DFT results

V$_{2}$Ba$_{3}$O$_{7}$ (I4/mmm, No. 139) by HSE06 => calculated band-gap energy 2.17 eV
WCrTlO$_{6}$ (P312, No. 149) by HSE06 => calculated band-gap energy 2.12 eV
LiH$_{6}$I (Immm, No. 71) by HSE06 => calculated band-gap energy 5.84 eV
Rb$_{5}$OBrCl$_{2}$ (Immm, No. 71) by HSE06 => calculated band-gap energy 1.93 eV